Calculated properties

* ordered In0.5Ga0.5Sb (space group P3m1): rev-vdW-DF2 volume per atom 32.6 A^3/atom
* Ce2NAs (space group P3m1), on the lattice of Y2NAs: DFT (r2SCAN) magnetic moment per atom 0.50 μ_B/atom
* HgAg2 (space group P6/mmm): DFT (r2SCAN) formation enthalpy 0.11 eV/atom
* GaInNAs (space group P3m1), uniaxial strain ε = +1% along [0001]: PBE+D3(BJ) N(E) within ~0.2 eV of EF 0.114 states/eV per atom, total energy per atom referenced to zero strain 1.184 meV/atom, stress along the uniaxial loading direction (positive for tension) 1.549 GPa
* PbAg2O2 (space group C2/c): DFT (PBE) average electron effective mass 0.57 m_e
* HfSi7C8 (space group R3m): MACE-MPA-0 (machine-learned potential) formation enthalpy -0.17 eV/atom
* Al2Ni (space group P-3m1), uniaxial strain ε = -1.6% along [0001]: rev-vdW-DF2 calculated Eg 0.00 eV
* Zr4C3N (space group R-3m), -2.25% isotropic strain within the (0001) plane: PET-OMAD-S (machine-learned potential) total energy per atom referenced to zero strain 17.91 meV/atom, average in-plane stress (σxx + σyy)/2 (tensile > 0) -10.60 GPa
* LaBiAl2O6 (space group R32), at 7.5 GPa: SCAN calculated Eg 3.11 eV
* V3Cr3C4 (space group P-3m1), at p = 5 GPa: DFT (PBEsol) volume per atom 9.6 A^3/atom
* ordered W0.5Mo0.5O3 (space group P21), uniaxial strain ε = +3% along [010]: DFT (PBE) volume per atom 14.6 A^3/atom
* Ti2CN (space group Cmmm): DFT (PBE) N(E) within ~0.4 eV of EF 0.312 states/eV per atom, energy relative to the ordered Cm structure -0.146 meV/atom
* MgZnO2 (space group P3m1), +2% biaxial strain in the (10-10) plane, other dimensions held: GLLB-SC (remark: doubtful) directional harmonic mean hole mass ⟨1/mh*⟩⁻¹ 1.065 m_e
* C, sheet, -1.5% uniaxial strain along a shortest lattice vector: GFN1-xTB (tight binding) total energy per atom referenced to zero strain 6.522 meV/atom, σ2D (uniaxial, tensile positive) -5.378 N/m
* Ta3SbO10 (space group Pm): DFT (LDA) calculated minimum direct band gap 1.634 eV
* ordered Zr0.75Ti0.25Si (space group Pm), uniaxial strain ε = -1% along [010]: optB86b-vdW N(E) within ~0.2 eV of EF 0.297 states/eV per atom
* ordered Sn0.5Si0.5C (space group P3m1), P3m1 atomic arrangement with 38% mixed pairs: PET-MAD-S 1.6 (machine-learned potential) formation enthalpy 0.37 eV/atom
* CaZn2As2 (space group P-3m1): HSE06@PBE calculated Eg 1.04 eV
* CdPb3TeSe3 (space group Cm): MACE-MPA-0 (machine-learned potential) (remark: doubtful; without LO-TO splitting) ω_max(Γ) 145 cm⁻¹
* W2Nb2S3Se5 (space group P3m1): WC N(E) within ~0.4 eV of EF 0.370 states/eV per atom
* cubic SrTiO3 (space group Pm-3m), -1.2% biaxial strain in the (110) plane: DFT (PBE) softest optical mode frequency at q = 0 (negative if unstable) -131.1 cm⁻¹, mean electronic dielectric constant ε∞ 6.324 [expt.: unstrained SrTiO3 (Pm-3m): electronic permittivity = 6.2 (from n squared)]
* Zn5CdS6 (space group P3m1), -1.5% isotropic strain within the (0001) plane: PBE+D3 calculated minimum direct band gap 1.692 eV
* Zn2CdMgS4 (space group P3m1), P3m1 atomic arrangement with 40% mixed pairs: PET-OMat-S (machine-learned potential) energy measured from that of the P3m1 ordering with an unlike-pair fraction of 20% 3.056 meV/atom
* CoHfB (space group P-62m): MACE-MPA-0 (machine-learned potential) Voigt–Reuss–Hill shear modulus 121.8 GPa, E_VRH 306.3 GPa, single-crystal elastic constant C11 373.5 GPa, single-crystal elastic constant C12 126.6 GPa, single-crystal elastic constant C13 141.2 GPa, single-crystal elastic constant C33 330.8 GPa